Simulation summary

CaAl2Te4, film, in (100) orientation,, about 12 Å thick (on the ordered crystal's own axes); DFT (r2SCAN); calculated lowest direct bandgap 2.118 eV
Cd3Se2Te (Imm2), substitutional bismuth on the selenium site, 1 in 10; r2SCAN+rVV10 (remark: doubtful: it includes the strain energy of another functional's geometry); substitutional energy 2.73 eV
RuAl2 (Fddd), Ga substituting for Al, 1 in 32; DFT (r2SCAN); substitutional energy 0.46 eV
AuInSn (F-43m), substitutional zinc on the indium site, 1 in 8; r2SCAN+D3(BJ) (remark: doubtful); DOS near E_F (about ±0.4 eV) 0.290 states/eV per atom
Y3ZrRh4 (P4/mmm), substitutional strontium on the yttrium site (14-fold site), 1 in 12; HSE12; DOS near E_F (about ±0.4 eV) 0.376 states/eV per atom
TaWGe2Si2 (110) (P4/mmm), 11.6 Å film; optPBE-vdW; workfunction 4.51 eV
L12 CoPt3, substitutional hafnium on the platinum site, 1 in 24; hybrid DFT (HSE06) (remark: doubtful); net spin magnetic moment per cell 23.75 μ_B
SrPdTe (P-6m2), neutral palladium on the tellurium site (site 1 of 2), 36-atom cell; DFT-PBEsol; DOS near E_F (about ±0.4 eV) 0.148 states/eV per atom
Zr2In (P63/mmc); DFT-PBEsol; volume 21.6 Å^3/atom
GdCu, film, in (110) orientation,, about 12 Å thick, with In for the outermost Cu; DFT (r2SCAN); total magnetic moment per atom 3.83 μB per atom
Fe2Co3Ga (C2/m); PBEsol+SOC; total magnetic moment per atom 1.63 μB per atom
half-Heusler MgPdSb (F-43m), substitutional tin on the antimony site, 7.69% Sn; MS-PBEl; DOS near E_F (about ±0.4 eV) 0.387 states/eV per atom
GeS2 (Fdd2), substitutional rhodium on the germanium site (site 2 of 2), 1 in 12; DFT-PBEsol; substitutional energy 1.53 eV
CsCuCoS2 (I-4m2), (100) surface, 7.7 Å film; DFT-PBEsol (remark: doubtful); total magnetic moment per atom 0.37 μB per atom
SrPdIn (001) (Pnma), 4.2 Å film; vdW-DF3-opt2 (remark: doubtful); DOS near E_F (about ±0.2 eV) 0.679 states/eV per atom
Zr8N3O2 (C2/m); DFT-PBEsol; DOS near E_F (about ±0.4 eV) 0.524 states/eV per atom; G_VRH 107.6 GPa; modulus of elasticity (Hill average) 271.7 GPa; VRH Poisson's ratio 0.263; longitudinal acoustic velocity (polycrystalline average) 6.861 km s⁻¹; S-wave velocity of the polycrystalline material 3.891 km s⁻¹